Calculated properties

rev-vdW-DF2 run on Si substituting for S in free-standing monolayer 1T-PtS2 (remark: the same atoms are lower as another defect; such values missed their lab check) finished: ε(+1/0) − Ev = -0.13 eV, Ec − ε(+1/0) = 1.89 eV, position of the +1/0 defect transition level relative to E_vac = -6.70 eV, ε(0/-1) − Ev = 1.58 eV, Ec − ε(0/-1) = 0.18 eV, position of the 0/-1 defect transition level relative to E_vac = -4.98 eV
RPBE//r2SCAN+rVV10 run on hexacoordinate site on the (01-12) face of GaF3, reaction Ga(OCH3)* + 2 F* → Ga vacancy + GaF2(OCH3)(g) at a top Ga atom (originally bonded to 6 F), 2.01 nm² supercell (remark: not checked against measurements; a state may be metastable) finished: E_des(etch product) = 2.24 eV
RPBE on r2SCAN geometries run on TiSi (space group No. 62), copper diffusion via vacancies, substituting for Ti, with an Ti vacancy partner, cell setting b < c < a, rich conditions bounded by the elemental phases or by spontaneous vacancy formation, other compounds neglected (remark: the same calculation in r2SCAN missed its lab check; diffusion in real samples may be far faster) finished: diffusion activation energy at the equilibrium vacancy concentration under Ti-rich conditions = 5.78 eV, diffusion activation energy at the equilibrium vacancy concentration under Si-rich conditions = 4.30 eV
RPBE ΔSCF on r2SCAN+rVV10 geometries run on bare Mo(110), O atom (bonded to C; one of 3 alike) of intact adsorbed Cr(CO)6, coverage 0.89 per nm² (remark: its lab check passed, but had no case like this; a charge-transfer final state, so the main line may lie higher) finished: O 1s binding energy (referenced to the Fermi level, calibrated to one measured line) = 532.70 eV
TASK on r2SCAN geometries run on F-43m 3C-SiC with 1.56% B occupancy of the Si site (7.6×10²⁰ cm⁻³), periodically repeated neutral dopants, lattice constants fixed at the undoped r2SCAN values, no SOC (remark: the same calculation in HSE06 missed its lab check) finished: calculated energy gap change due to doping, between the band edges of host character = -0.037 eV
r2SCAN+rVV10//rev-vdW-DF2 run on the reaction HCOOH* → COOH* + H* on Ru(10-15) precovered with 1.2 dmbd per nm², 1.69 nm² cell, dmbd: 2,3-dimethylbutadiene (remark: the same calculation in rev-vdW-DF2 missed its lab check on clean surfaces' barriers; the clean surface was searched harder than the layer; the clean surface's cell may differ in width; the clean surface's value is doubtful) finished: transition-state destabilization relative to the clean surface, both energies referenced to the gas (positive = less stable) = 0.33 eV
PW6B95-D3(BJ)//ωB97X-D3(BJ) run on gas-phase reaction of AlH(CH3)2 with CH3CH(CH3)OH to form Al(CH3CH(CH3)O)(CH3)2 by proton transfer and H2 elimination (remark: the same calculation in ωB97M-V missed its lab check on activation energies) finished: enthalpy of the singlet transition state relative to the separated reactants at 298 K = -38.1 kJ mol⁻¹
DFT (r2SCAN) run on amorphous InGaO_x (In/Ga = 1/1), In atom (with a share of the trapped electrons; neighbours O at 2.11, 2.14, 2.28, 2.29 and 2.47 Å; nearest metal Ga at 2.69 Å; 2.0 Å from the defect) at an O vacancy holding one H (charge -1; as H on metal; the missing O was bonded to 3 In and 1 Ga; nearest metals Ga at 1.7 Å, In at 2.0 Å, In at 2.4 Å, In at 2.7 Å and In at 2.9 Å) (remark: not checked against measurements; a learned potential made the glass; the structure isn't a minimum in HSE06; it may ionize in a larger cell; metals trap two of the electrons, and in HSE06 such forms are almost never as stable as charge +1; without the cell's charged background, about 0.2 eV higher per unit of positive charge; with the core hole its sign may differ) finished: In 1s XPS binding energy shift (initial-state approximation) referenced to the mean of all In sites in the defect-free film = -0.26 eV, initial-state indium 1s core-electron binding energy minus that of the same atom without the defect = 0.18 eV
DD-RSH-CAM run on bixbyite Sc2O3, tantalum on the scandium site, at the 24d position, 6 × O at ⟨d⟩ = 2.12 Å finished: shortest Ta–O bond length, q = -1 = 1.96 Å, Ta off-site displacement, q = -1 = 0.43 Å, shortest Ta–O bond length, q = -2 = 2.03 Å, Ta off-site displacement, q = -2 = 0.48 Å, shortest Ta–O bond length, q = -3 = 2.01 Å, Ta off-site displacement, q = -3 = 0.55 Å
r2SCAN on HSE06 geometries run on hexagonal La2O3 (space group No. 164), complex formed by strontium on the lanthanum site and yttrium on the lanthanum site, charge 0, spin 1/2, about C1 symmetry, nucleus: O with 1 Y at 2.24 Å, 1 Sr at 2.45 Å, 2 La at 2.45 to 2.68 Å and 1 O at 2.49 Å, 2.49 Å from the atom with the most spin (remark: a lower, rearranged state exists) finished: ¹⁷O quadrupole coupling constant = -6.94 MHz, ∫(ρ↑ − ρ↓) dV over the atom's Voronoi cell = 0.386 electrons
rev-vdW-DF2 run on cyclo[CCCHCHCH] adsorbed on Al-terminated Ni2Al3(10-11) (remark: this method missed its lab check) finished: formation energy ΔEf with respect to gaseous CH4 and H2 = 4.84 eV
LAK on r2SCAN geometries run on bulk BAs (F-43m) in which Se substitutes for 3.12% of the As (N_Se = 1.1×10²¹ cm⁻³), periodically repeated neutral dopants, lattice constants fixed at the undoped r2SCAN values, no SOC (remark: the same calculation in HSE06 missed its lab check) finished: Fermi energy measured from the top of the valence band = 1.958 eV, electron optical effective mass = 0.403 m_e, unscreened plasma frequency = 1.98 eV
HSE06 on r2SCAN geometries run on amorphous InGaO_x (In/Ga = 1/5), O atom (bonded to 3 Ga; 2.78 Å from the defect) at an O vacancy holding one H (charge +1; as H on metal; the missing O was bonded to 3 Ga; nearest metals Ga at 1.5 Å, Ga at 1.9 Å, Ga at 3.4 Å, Ga at 3.6 Å and Ga at 3.6 Å) (remark: such values missed their lab check; a learned potential made the glass; includes a lasting rearrangement of the glass) finished: ¹⁷O QCC (C_Q) = 5.67 MHz
RPBE//r2SCAN+rVV10 run on bare In0.5Ga0.5As(110), etch step *InF + HF(g) → *InF-F + H (on 1 As) (HF splitting its H-F bond; once the site has reacted with 1 HF), 1.46 nm² cell (remark: not checked against measurements; a higher saddle may lie on the way; the alloy is an ordered stand-in; the saddle covers only a later part of the step) finished: intrinsic activation barrier (referenced to the adsorbed reactants) = 0.90 eV, relative TS energy (separated reactants = 0) = 0.19 eV
DFT (r2SCAN) run on Hf-site In near the a-HfO2/a-InGaZnO4 interface, 2.1 Å inside a-HfO2 from interface #1, 7 oxygen neighbours, Fermi level at the amorphous InGaZnO4 VBM, relative to bulk tetragonal In and hcp Hf (remark: one site in one model; not checked against measurements) finished: ΔEf, charge state +1 = 6.60 eV, ΔEf, charge state 0 = 7.45 eV, ΔEf, charge state -1 = 8.08 eV
DFT (r2SCAN) run on GaN in the NaCl (B1) structure containing 8.33% zinc and 8.33% germanium on the metal sites, zero external stress, random alloy modelled by one Ga40Zn4Ge4N48 SQS (remark: the same calculation in r2SCAN+rVV10 missed its lab check) finished: ΔE relative to wurtzite = 889.6 meV per formula unit
ωB97M-V//ωB97X-D3(BJ) run on gas-phase dissociation TaF4(NiPr2)⁻ → TaF3(NiPr2)⁻ (rearranged) + F (remark: not checked against measurements) finished: reaction energy for dissociation at 0 K = 5.70 eV
rev-vdW-DF2 run on amorphous SiO2 surface model (OH coverage = 4.1 nm⁻²), band of the O-H stretch of hydrogen-bonded OH bonded to Hf and Si (one mode per cell) at the reacting site before the step O-H* + O-HfI3* → (O)2HfI2* + HI (earlier: HfI4 binds at O-H and loses I as HI), 1.5 nm² surface cell (remark: one small patch, and a learned potential made the glass) finished: d_avg of the bonds involved in the stretching mode = 0.994 Å
DFT (r2SCAN) run on amorphous In-Ga oxide (In:Ga = 1:2), Ga atom (bonded to 4 O; 3.63 Å from the defect) at an O vacancy (charge +2; the missing O was bonded to 2 Ga; nearest metals Ga at 2.2 Å, Ga at 2.7 Å, Ga at 2.9 Å, In at 3.4 Å and In at 3.5 Å) (remark: not checked against measurements; a learned potential made the glass; without the cell's charged background, about 0.2 eV higher per unit of positive charge; with the core hole its sign may differ) finished: Ga 1s XPS binding energy shift (initial-state approximation) referenced to the mean of all Ga sites in the defect-free film = 0.44 eV, initial-state gallium 1s core-electron binding energy minus that of the same atom without the defect = 0.09 eV
r2SCAN+rVV10 run on otherwise H-covered Si(110), band of the bend of SiH bonded to Ge and two Si (2 modes per cell) at the reacting site after the step AsH3(g) → AsH2* + H* (at two bonded surface atoms (bare Ge and bare Ge)), 1.3 nm² cell (remark: not checked against measurements; the product may have lower forms) finished: out-of-plane IR intensity per cell = 1.6 km/mol
DFT (r2SCAN) run on cubic InP (space group No. 216), phosphorus on the indium site, charge 0, C3v symmetry, local vibrational mode: the 5th highest of 6, mostly of atoms other than the defect's P, in a phonon gap (remark: its lab check passed, but had no case like this) finished: ν_harm = 266 1/cm
rev-vdW-DF2 run on the reaction 1/14 Mo5Si3(s) + SiH2I2(g) → 5/14 MoSi2(s) + 1/2 SiI4(g) + H2(g) (remark: not checked against measurements) finished: reaction energy from total electronic energies = -0.38 eV, Gibbs free energy of reaction at 200 °C and 1 bar partial pressure of each gas = -0.55 eV, Gibbs free energy of reaction at 300 °C and 1 bar partial pressure of each gas = -0.57 eV, Gibbs free energy of reaction at 400 °C and 1 bar partial pressure of each gas = -0.60 eV
DFT (PBEsol) run on NiSi2 (space group No. 225), randomly placed Cu atoms on Si sites, concentration 18% on the silicon sublattice, 12.1 per 100 sites overall finished: RMS atomic displacement from lattice sites = 0.11 Å, maximum principal strain relative to the perfect crystal at equal volume, in any cell, ±2 percentage points = 0.5 %
DFT (r2SCAN) run on amorphous mixed oxide of indium, gallium and zinc in the atomic proportions 2:1:2, In atom (with a share of the trapped electrons; neighbours O at 2.11, 2.18 and 2.25 Å; nearest metal In at 2.89 Å; 4.06 Å from the defect) at interstitial H (charge -1; as a hydroxyl; nearest metals Zn at 2.4 Å, In at 2.5 Å, Zn at 2.7 Å, In at 2.9 Å and In at 3.0 Å) (remark: not checked against measurements; a learned potential made the glass; it may ionize in a larger cell; metals trap two of the electrons, and in HSE06 such forms are almost never as stable as charge +1; without the cell's charged background, about 0.2 eV higher per unit of positive charge; with the core hole its sign may differ) finished: In 1s XPS binding energy shift (initial-state approximation) referenced to the mean of all In sites in the defect-free film = 0.07 eV, initial-state indium 1s core-electron binding energy minus that of the same atom without the defect = -0.24 eV
HSE06-D3(BJ) on r2SCAN+rVV10 geometries run on one H2S molecule on free-standing monolayer h-BN, 13-atom hole (three rings about one B), 9 rim atoms each with one H, noncovalently adsorbed finished: calculated E_gap(Γ) for a sheet supercell of 92 atoms = 5.49 eV
DFT (r2SCAN) run on MgZnO2 (Pmc21) with Nb on 6.25% of the Mg sites (1.3×10²¹ cm⁻³), ordered alloy, periodic array of neutral dopants, at the undoped r2SCAN lattice, no spin-orbit coupling (remark: not checked against measurements) finished: Fermi energy measured from the bottom of the conduction band in the dopant-free host with as many added electrons and a uniform neutralizing background = 1.101 eV
r2SCAN-D4/SMD//B3LYP-D4 run on Si-Si scission of SiF3-SiH2PH2 by OH⁻, aqueous phase, P:Si cluster model, 3 extra explicit H2O, [etchant] = 1 M, associative pathway (remark: this method missed its lab check; no saddle was found, so a constrained structure stands in for it) finished: ΔG at 25 °C from the separated reactants to the first transition state (Si–O bond formation with hydrogen transfer) = 36.3 kJ mol⁻¹
DFT (r2SCAN) run on amorphous In2O3, In atom (neighbours O at 2.08, 2.10, 2.11, 2.21 and 2.22 Å; nearest metal In at 3.31 Å; 2.68 Å from the defect) at interstitial H (charge +1; as a hydroxyl; nearest metals In at 2.7 Å, In at 2.7 Å, In at 2.7 Å, In at 3.2 Å and In at 3.8 Å) (remark: such values missed their lab check, which had only other elements; a learned potential made the glass; the structure isn't a minimum in HSE06) finished: ¹¹⁵In NMR quadrupolar coupling parameter C_Q = 204 MHz, quadrupolar asymmetry parameter ηQ = 0.49
rev-vdW-DF2 run on clean rutile SnO2(110), ordered monolayer of the amine C12H27N (R-NH2 → RNH2*, R = dodecyl), 2.33 molecules/nm², 1 per cell (remark: this kind of calculation missed its lab check; sensitive to the slab's thickness; such tilts were far too large) finished: tail tilt angle θ from the surface normal = 67 °
DD-r2SCAN run on monoclinic Ga2O3, complex formed by a gallium vacancy defect and hydrogen in an interstitial position, Ga site surrounded by 4 O atoms averaging 1.84 Å away, m_tot(q = +1) = 1 μB, m_tot(q = 0) = 2 μB, q = +1 not in its ground-state configuration (remark: may be a broken-symmetry spin state; one charge is never the lowest (negative U); the spin is unsure; the host also self-traps holes; such barriers missed their lab check, and real ones can be far lower) finished: nonradiative hole capture barrier in the Marcus approximation, charge state 0 before capture = 0.02 eV
DFT (r2SCAN) run on amorphous mixed oxide of indium, gallium and zinc in the atomic proportions 3:2:1, In atom (bonded to 7 O; 3.92 Å from the defect) at interstitial H (charge -1; as a hydroxyl; nearest metals In at 2.4 Å, Zn at 2.4 Å, In at 2.5 Å, Ga at 2.6 Å and In at 3.1 Å) (remark: such values missed their lab check, which had only other elements; a learned potential made the glass; metals trap two of the electrons, and in HSE06 such forms are almost never as stable as charge +1) finished: ¹¹⁵In NMR quadrupolar coupling parameter C_Q = 170 MHz, quadrupolar asymmetry parameter ηQ = 0.71
HISS run on 4H-SiC (space group P63mc), P on C's site next to interstitial C, on the quasi-cubic site of C, net spin 1 μB at charge +2 and 0 μB at charge +1, in a metastable form at charge +1 (remark: the pair isn't bound at some charges) finished: configuration-coordinate difference ΔQ between the q = +2 and q = +1 equilibrium geometries = 1.34 amu^½ Å, largest shift in atomic position between the relaxed +2 and +1 charge states = 0.26 Å